DFT results

N on O's site with added H near the interface of amorphous HfO2 on amorphous InGa3Zn2O8 (2.3 Å into the amorphous InGa3Zn2O8 from interface 1) was studied in DFT-HSE06 (remark: one site in one model; the passivant doesn't stay bonded at the defect; its depth differs with its charge; this method missed its lab check), where its Fermi-contact term A_iso for N-14, atom of highest spin density, q = +5 equals 44.2 MHz.

N_O with added H near the a-Al₂O₃/a-InGa₃Zn₂O₈ interface (0.2 Å deep in a-InGa₃Zn₂O₈, measured from interface 1) was studied in DFT-HSE06 (remark: one site in one model; the passivant doesn't stay bonded at the defect; its depth differs with its charge; this method missed its lab check), where its Fermi-contact term A_iso for N-14, atom of highest spin density, q = +3 equals 34.8 MHz.

Within DFT-HSE06, N_O with added F near the a-SiO₂/a-InGaZnO₄ interface (6.5 Å deep in a-InGaZnO₄, measured from interface 1) (remark: one site in one model; this method missed its lab check) is found to have a Fermi-contact term A_iso for N-14, atom of highest spin density, q = +3 of 48.8 MHz.

Within DFT-HSE06, N on O's site near the interface of SiO2 on Si(001) (2-coordinated site (all Si) in amorphous SiO₂, 1.3 Å away from interface 2) (remark: one site in one model; this method missed its lab check) is found to have a Fermi-contact term A_iso for N-14, atom of highest spin density, q = 0 of 21.3 MHz.

interstitial O near the interface of Al2SiO5 on GaN(0001) (5.4 Å into the GaN from interface 2, the N face, (000-1), of GaN against Al2SiO5, bonded to 4 Ga at charge +2, bonded to 3 Ga at charge -2) was studied in DFT-HSE06 (remark: one site in one model; the defect moves or rebonds away from this site; this method missed its lab check), where its Fermi-contact term A_iso for N-14, atom of highest spin density, q = +1 equals 28.0 MHz.